## inverse perovskite Ce3AlC, Sn_Al defect, 1 in every 8 substituted
DFT-PBEsol results
a: 4.860 Å
average bond length at the dopant site (12 nearest neighbors): 3.463 Å
atomic volume change ΔΩ/Ω0: 0.374 %

## (1 1 0) Fe3 Ti2 Zr1 surface (space group No. 123), 4.2 Å slab
DFT-r2SCAN results
remark: doubtful
total magnetic moment per atom: 0.45 μB per atom

## HfPtGe (space group P31m), Ir substituting for Pt, 1 in 9
r²SCAN+SOC results
remark: doubtful: the cells may differ in a second way, such as a distortion that only some of them made, so their differences needn't come from the stated change
near-Fermi-level density of states (DOS, window half-width ≈ 0.4 eV): 0.333 states/eV per atom

## Ga1 Y3 Zn2 (space group No. 123)
DFT-r2SCAN results
near-Fermi-level density of states (DOS, window half-width ≈ 0.2 eV): 0.742 states/eV per atom

## MgCrPd6 (space group Pmmm)
BEEF-vdW results
near-Fermi-level density of states (DOS, window half-width ≈ 0.4 eV): 0.984 states/eV per atom
maximum spin magnetic moment on a single atom: 3.171 μB

## Cd4 Se3 Te1 (space group No. 160)
DFT-HSE06 results
calculated band gap: 0.90 eV

## Mo8 P5 (space group No. 6), V_Mo[0] defect (site 5 of 8), 26-atom simulation cell
SG4 results
near-Fermi-level density of states (DOS, window half-width ≈ 0.4 eV): 0.600 states/eV per atom

## (1 0 0) Cr3 O8 Zn2 surface (space group No. 12), 14.2 Å slab
DFT-HSE06 results
maximum spin magnetic moment on a single atom: 1.883 μB

## Ag4 Al3 Sr2 Zn1 (space group No. 115), Ge_Al defect (4-fold site), 1 in every 12 substituted
DFT-HSE06 results
substitutional energy: -0.18 eV

## N5 Ta1 Ti2 W2 (space group No. 156), V_W[0] defect (site 2 of 2), 40-atom supercell, referenced to the pure elements
r²SCAN+SOC results
remark: doubtful: it includes the strain energy of another functional's geometry
formation energy: -0.09 eV

## Zr2Ag3 (space group P4/nmm), (100) surface, 7.0 Å film
mBEEF results
remark: doubtful: it includes the strain energy of another functional's geometry
surface energy σ: 1.55 J/m^2

## (1 0 0) Mg2 S5 Zn3 surface (space group No. 44), 7.7 Å slab
PET-OMat-S+D3(BJ) (machine-learned potential) results
surface energy σ: 0.71 J/m^2

## Cu2MnZrS4 (space group Fmm2)
DFT (LDA) results
maximum spin magnetic moment on a single atom: 3.846 μB

## Fe3Co4 (space group R-3m), neutral Co vacancy (site 1 of 2), 28-atom cell
DFT-PBEsol results
near-Fermi-level density of states (DOS, window half-width ≈ 0.4 eV): 0.829 states/eV per atom
DOS spin polarization near EF: -52.81 %
net magnetic moment of the simulation cell (spin only): 57.28 μB
maximum spin magnetic moment on a single atom: 2.778 μB

## Ag1 Mg2 Ni1 (space group No. 123), V_Ni[0] defect, 32-atom simulation cell
DFT-PBEsol results
near-Fermi-level density of states (DOS, window half-width ≈ 0.4 eV): 0.408 states/eV per atom

## ScIrO4 (space group P21/c), (001) surface, 10.6 Å film
HISS+SOC results
remark: doubtful
calculated minimum direct band gap: 1.169 eV